Simulation summary

Calculations on tetragonal SnGa6Ag in P4/mmm, #123 with r²SCAN+rVV10 yield a N(E) within ~0.4 eV of EF of 0.373 states/eV per atom.
With optB86b-vdW, we obtain for the (101) surface plane of tetragonal AuRh2Hf2 in P4/mbm, #127 (10.3 Å film) (remark: doubtful: it includes the strain energy of another functional's geometry) a surface formation energy of 2.05 J m-2.
With r²SCAN, we obtain for Co2PtNi2Al5 in P4/mmm an enthalpy of formation of -0.67 eV/atom.
With HISS, we obtain for the (10-10) surface of Ti5Ni7 in P-3m1 (4.1 Å film) a work function Φ of 4.12 eV.
With PBEsol, we obtain for a neutral Bi self-interstitial (Bi_i) in tetragonal BiAgPd6 in P4/mmm, #123 (32-atom cell) a N(E) within ~0.4 eV of EF of 0.577 states/eV per atom.
With HISS, we obtain for a neutral Zn-site vacancy (V_Zn) in tetragonal Zn2PBr in I-42d, #122 (32-atom cell) a theoretical largest gap near EF of 3.038 eV and a theoretical electronic gap between occupied and empty levels of 3.038 eV.
With r²SCAN, we obtain for a neutral Zn-on-Au antisite (15-fold site) in CaAu6Zn6 in P6/mmm (39-atom cell) a N(E) within ~0.4 eV of EF of 0.307 states/eV per atom.
With HSE06, we obtain for the (001) surface of CaGeO3 perovskite in Pnma (10.5 Å film) (remark: doubtful: it includes the strain energy of another functional's geometry) a surface formation energy of 1.19 J m-2.
With r²SCAN+SOC, we obtain for a neutral Sr vacancy in SrCaGa4 in F-43m (48-atom cell) (remark: doubtful) a N(E) within ~0.4 eV of EF of 0.506 states/eV per atom.
Calculations on a neutral Rh-site vacancy (V_Rh) in rhombohedral CuRh2Sr3 in R-3c, #167 (24-atom cell, from the pure elements) with MS-B86bl (remark: doubtful: it includes the strain energy of another functional's geometry) yield an E_form of 0.40 eV.
With PBEsol+SOC, we obtain for the (001) surface plane of monoclinic VTiO4 in C2/m, #12 (6.2 Å film) (remark: doubtful: it includes the strain energy of another functional's geometry) a surface formation energy of 0.72 J m-2.
With PBEsol, we obtain for the (010) surface plane of monoclinic In2PSb in Cm, #8 (8.8 Å film) a surface formation energy of 0.49 J m-2.